Simulation summary

LiH2N, neutral Li vacancy in a sheet, 48-atom cell; DFT-r2SCAN (remark: doubtful: the result may have an error that comes from the set-up or the analysis); maximum site-projected spin moment: 0.051 μ_B
RbCrSe2 (11-20) surface in P-3m1, 3.8 Å film; DFT-r2SCAN; maximum site-projected spin moment: 3.195 μ_B
LiVTiSe4 in Cm, (010) surface, 6.9 Å film; DFT-r2SCAN; maximum site-projected spin moment: 2.005 μ_B
M-gadolinium tantalate; TASK; maximum site-projected spin moment: 6.750 μ_B
VSnS2Se2 in Pm; HSE06+D3(BJ); maximum site-projected spin moment: 1.569 μ_B
cesium hexabromouranate(IV) (Cs2UBr6) in Fm-3m, (111) facet, 19.1 Å film; PBEsol+SOC; maximum site-projected spin moment: 1.644 μ_B; maximum on-site orbital magnetic moment (absolute value): 3.055 μ_B
Ba2LaRuO6 in R-3, Zn replacing Ru, 1 in 4; PBEsol+SOC (remark: not the ground state); maximum site-projected spin moment: 1.642 μ_B; maximum on-site orbital magnetic moment (absolute value): 0.075 μ_B
MnAs2F12, freestanding sheet; LDA+U; maximum site-projected spin moment: 4.555 μ_B